First-principles data

La4Ir3Pd (Pmm2) was studied in r²SCAN, where its elastic constant (C44) equals 37.4 GPa, its elastic constant (C55) equals 17.1 GPa and its elastic constant (C66) equals 22.8 GPa.

Within r²SCAN, Ba5In2Ge (I4/mcm) is found to have a plasma frequency of 1.69 eV, a rms Fermi velocity of 3.17 ×10⁵ m/s, a resistivity times mean free path of 59.1 ×10⁻¹⁶ Ω m², a lowest plasma frequency of 1.09 eV, a highest plasma frequency of 1.91 eV and a resistivity times mean free path along best axis of 46.4 ×10⁻¹⁶ Ω m².

Na3ScF6 (P21/c) was studied in r²SCAN, where its field gradient Vzz (Sc) equals 0.91 ×10²¹ V/m², its field gradient's asymmetry (Sc) equals 0.88, its quadrupole coupling size (Sc) equals 4.83 MHz and its highest NQR line (Sc) equals 0.949 MHz.

Within r²SCAN+rVV10, rhombohedral Ag3 Br8 Th1 (R-3m) is found to have a net spin moment (with spin-orbit coupling) of 0.98 μB per formula unit.